We ran r2SCAN+rVV10 on an inhibitor layer of butanoic acid (bound by nPrCOOH → C4H7O2* + ½ H2) on pristine TiN(100) (surface cell area 1.78 nm², 0.6 molecules nm⁻²) (remark: its electronic state is in doubt) and found that its mean length of the O-Ti bonds to the surface is 2.09 Å, its mean Bader charge of a molecule's largest adsorbed fragment is -0.76 e and its change in the cell's dipole moment from the uninhibited surface (positive if its positive end points outward) is -0.02 e Å.